{"formula": "diamond cubic Si", "sg": "Fd-3m", "case": "Ag on Si's site, charge 0, spin 1/2, about Cs symmetry, nucleus: Si with 3 Si at 2.32 to 2.35 Å and 1 Ag at 2.48 Å, 3.97 Å from the atom with the most spin", "xc": "r2SCAN on HSE06 geometries", "remark": "not the lowest state that a search found; not HSE06's ground state; may be spin-contaminated; sensitive to the k-mesh; rough, as it's sensitive to the k-mesh; the isotropic part lacks core polarization", "Si-29 contact hyperfine constant [MHz]": 136, "silicon-29 dipolar hyperfine coupling constant (A∥ − A_iso)/2 [MHz]": 35.7}